Formula	Symmetry	Case	Theory	Remark	a_iso(²⁷Al) [MHz]	²⁷Al dipolar hyperfine coupling b (A∥ = a_iso + 2b) [MHz]
alpha-Al2O3	R-3c, no. 167	defect pair of Hf on the Al site and Zn on the Al site, charge -1, spin 1/2, about C1 symmetry, nucleus: Al with 6 O at 1.85 to 2.00 Å, 3.52 Å from the atom with the most spin	HSE	the isotropic part lacks core polarization	25.1	1.37